{"formula": "CuMg4Mo6N12", "sg": "P312", "xc": "PBEsol", "bulk modulus [GPa]": 231}
{"formula": "Cu3FeO6", "sg": "Ia-3", "xc": "r2SCAN+U", "magnetic moment [μB/atom]": 0.50}
{"formula": "Cr4S5", "sg": "Cmc21", "xc": "r2SCAN", "calculated band gap [eV]": 0.00}
{"formula": "CuNaTe(001)", "sg": "P4/nmm", "xc": "r2SCAN+rVV10", "surface energy [J/m2]": 0.30}
{"formula": "AuHfO5Ti", "sg": "P1", "xc": "r2SCAN+U", "formation energy [eV/atom]": -2.70}
{"formula": "AlTiNS2", "sg": "P-3m1", "xc": "r2SCAN+rVV10", "density [g/cm³]": 3.32, "energy above competing phases [meV/atom]": 66, "cohesive energy [eV/atom]": 5.44, "states at Fermi level [per eV per atom]": 0.07}
{"formula": "B4ScW", "sg": "Cmmm", "xc": "r2SCAN", "volume [Å³/atom]": 9.9}
{"formula": "Ti5Mo3Fe11", "sg": "P-6m2", "xc": "r2SCAN", "bulk modulus [GPa]": 163}
{"formula": "Sn (tin)", "sg": "P-4m2", "xc": "r2SCAN+rVV10", "formation energy [eV/atom]": 0.14, "experiment": "Sn (grey, Fd-3m): formation enthalpy -2.1 kJ/mol (298 K)"}
{"formula": "Li2O (lithium oxide)", "sg": "P-3", "xc": "r2SCAN", "formation energy [eV/atom]": -1.86, "experiment": "Li2O (anti-CaF2 type, Fm-3m): formation enthalpy -599.1 kJ/mol"}
{"formula": "Be8MgP6", "sg": "P21/m", "xc": "r2SCAN", "shear modulus [GPa]": 67, "Young's modulus [GPa]": 161}
{"formula": "Sr4S3", "sg": "P-3m1", "xc": "r2SCAN", "density [g/cm³]": 3.34, "energy above competing phases [meV/atom]": 2, "cohesive energy [eV/atom]": 4.40, "states at Fermi level [per eV per atom]": 0.13}
{"formula": "Cr2SiO4 (chromium(II) orthosilicate)", "sg": "Fddd", "xc": "r2SCAN", "remark": "not an altermagnet", "spin polarisation of a current along its best direction [%]": 0.00, "largest altermagnetic splitting [eV]": 0.00, "mean altermagnetic splitting [eV]": 0.000}
{"formula": "C2Re2W", "sg": "P63/mmc", "xc": "the RPA on the bulk modulus (on r2SCAN's orbitals)", "bulk modulus by the RPA [GPa]": 404}
{"formula": "Cr2O7V2", "sg": "P-1", "xc": "r2SCAN+U", "magnetic moment [μB/atom]": 0.73}
{"formula": "AgCu2O4Sb", "sg": "P-1", "xc": "r2SCAN+rVV10", "remark": "the magnetic order is undecided", "magnetic moment [μB/atom]": 0.12}